DFT results

amorphous In-Ga-Zn oxide (In:Ga:Zn = 2:1:2), Ga atom (bonded to 5 O; 3.69 Å from the defect) at interstitial H (charge +1; as a hydroxyl; nearest metals Ga at 2.4 Å, Zn at 2.4 Å, Ga at 2.9 Å, Zn at 3.0 Å and In at 3.3 Å) / HSE06 on r2SCAN geometries (remark: such values missed their lab check; a learned potential made the glass) / ⁷¹Ga quadrupole coupling C_Q (eQV_zz/h) -20.0 MHz
a single Sn adatom at a B step (with a triangular microfacet) of Hf(0001) / transition-state theory on RPBE with PBEsol's prefactor (remark: the same calculation in r2SCAN+rVV10 missed its lab check on barriers; the program warned about an electronic state) / single-path hop rate of a step-attached adatom along the step foot at 25 °C 6.2e+07 s⁻¹ / single-path hop rate of a step-attached adatom along the step foot at 100 °C 4.8e+08 s⁻¹ / single-path hop rate of a step-attached adatom along the step foot at 250 °C 5e+09 s⁻¹ / single-path hop rate of a step-attached adatom along the step foot at 400 °C 1.8e+10 s⁻¹